monoclinic Al₅NiTi₂ (P2, monoclinic) (at 4 gigapascals) was studied in GGA-PBEsol, where its longest Ti–neighbour distance in the first coordination sphere equals 2.849 Å and its ΔV/V equals -3.285 %.

Within GGA-PBE, a 2D form of ordered WSe₁.₅S₀.₅ (biaxial strain ε_∥ = +1%) is found to have an ionization potential (IP) of 5.26 eV.

Within GGA-PBE, ilmenite-type zinc metatitanate (biaxially strained by +2.4% in the (112̄0) plane) is found to have an average volume per atom of 11.0 Å3/atom.

simple cubic germanium was studied in GGA-PBE, where its density of states N(E) averaged over approximately E_F ± 0.2 eV equals 0.481 states/eV per atom.